DFT results

r2SCAN+SOC run on Hf4Co7Ge6 in Im-3m finished: density of electronic states g(E) within roughly 0.4 eV on either side of the Fermi level = 0.485 states/eV per atom
MS1 run on 1T-niobium(IV) sulfide in P-3m1 finished: density of electronic states g(E) within roughly 0.4 eV on either side of the Fermi level = 0.511 states/eV per atom
HISS run on YPo in Fm-3m (remark: doubtful: the k-mesh, or the interpolation on it, may be too coarse) finished: density of electronic states g(E) within roughly 0.4 eV on either side of the Fermi level = 0.657 states/eV per atom
r2SCAN+rVV10 run on h-ditungsten trinitride finished: density of electronic states g(E) within roughly 0.4 eV on either side of the Fermi level = 0.351 states/eV per atom
r²SCAN run on Ba2SnBi2 in P4/mbm, v_Ba^× defect, 30-atom simulation cell finished: density of electronic states g(E) within roughly 0.4 eV on either side of the Fermi level = 0.427 states/eV per atom
r²SCAN run on NiAl (nickel monoaluminide) in I41/amd, Ga_Al defect, substitution level 1/18 finished: density of electronic states g(E) within roughly 0.4 eV on either side of the Fermi level = 0.264 states/eV per atom
r²SCAN run on FePt4Ni3 in I4/mmm finished: density of electronic states g(E) within roughly 0.4 eV on either side of the Fermi level = 0.820 states/eV per atom, spin polarization near E_F = -59.73 %, maximum local spin moment = 3.449 μ_B
vdW-DF3-opt1 run on delafossite PdCoO2 finished: density of electronic states g(E) within roughly 0.4 eV on either side of the Fermi level = 0.368 states/eV per atom
MS-PBEl run on Mg2ScPd in Cmcm, Ta_Sc defect, substitution level 1/6 finished: density of electronic states g(E) within roughly 0.4 eV on either side of the Fermi level = 0.660 states/eV per atom
v2-sregTM run on SrPtAl6 in P4/mmm, H_i^× defect, 32-atom simulation cell finished: density of electronic states g(E) within roughly 0.4 eV on either side of the Fermi level = 0.277 states/eV per atom
LDA run on La3CoBi in R-3m, In_Bi defect, substitution level 1/7 finished: density of electronic states g(E) within roughly 0.4 eV on either side of the Fermi level = 0.864 states/eV per atom
r2SCAN+D3(BJ)-ATM run on Y2BiO2 in I4/mmm, S_O defect, substitution level 1/10 finished: density of electronic states g(E) within roughly 0.4 eV on either side of the Fermi level = 0.130 states/eV per atom
r2SCAN-L run on Sr2CaPd3Sb4 in C222, Li_Pd defect (8-fold site), substitution level 1/9 finished: density of electronic states g(E) within roughly 0.4 eV on either side of the Fermi level = 0.430 states/eV per atom
rev-vdW-DF2 run on Ta4GeS7 in R3m, two widely spaced dopants finished: density of electronic states g(E) within roughly 0.4 eV on either side of the Fermi level = 0.530 states/eV per atom
r2SCAN+SOC run on YPt4Ge in Pmma finished: density of electronic states g(E) within roughly 0.4 eV on either side of the Fermi level = 0.338 states/eV per atom
MS0 run on TiTa2Nb3Ru6 in I4mm (remark: doubtful: the average over energy may be far from the value at the Fermi level itself, and can even change the other way) finished: density of electronic states g(E) within roughly 0.4 eV on either side of the Fermi level = 0.714 states/eV per atom
HSE06 run on LaSc2NO2 in P-3m1 finished: density of electronic states g(E) within roughly 0.4 eV on either side of the Fermi level = 0.180 states/eV per atom
OFR2 run on Ba2ScPd4Sb3 in C222, La_Ba defect, substitution level 1/6 finished: density of electronic states g(E) within roughly 0.4 eV on either side of the Fermi level = 0.565 states/eV per atom
r²SCAN run on HfNbV2O8 in Cm, Ta_V defect (6-fold site), substitution level 1/6 finished: density of electronic states g(E) within roughly 0.4 eV on either side of the Fermi level = 0.083 states/eV per atom, spin polarization near E_F = 98.21 %, total spin magnetic moment of the cell = 9 μ_B, maximum local spin moment = 1.661 μ_B
r2SCAN+rVV10 run on TiCrC in R3m, Cr_i^× defect, 36-atom simulation cell finished: density of electronic states g(E) within roughly 0.4 eV on either side of the Fermi level = 0.761 states/eV per atom
vdW-DF2 run on ScTaCr4 in F-43m finished: density of electronic states g(E) within roughly 0.4 eV on either side of the Fermi level = 0.718 states/eV per atom
r²SCAN run on HfZrTaWSi2 in Pmn21 finished: density of electronic states g(E) within roughly 0.4 eV on either side of the Fermi level = 0.257 states/eV per atom, enthalpy of mixing ΔH_mix from the Pmn21 end members Hf2TaWSi2 and Zr2TaWSi2 = 0.372 meV atom⁻¹
TASK run on Y6SbTe3S2 in C2/m, neutral Y interstitial, 36-atom cell finished: density of electronic states g(E) within roughly 0.4 eV on either side of the Fermi level = 0.383 states/eV per atom
r²SCAN run on Pt3Au12Ag in P4/mmm finished: density of electronic states g(E) within roughly 0.4 eV on either side of the Fermi level = 0.326 states/eV per atom